Calculated properties

Formula; Space group; Functional; Result
Ba2LaSbO6; Fm-3m; r2SCAN0; calculated minimum direct energy gap 7.080 eV
LiSe8; Cm; PBEsol; atomic volume 27 Å³/atom